First-principles data

Q: What does LDA give for ZrF4 (P2/c) (remark: doubtful)?
A: The effective mass of electrons is 2.89 m_e.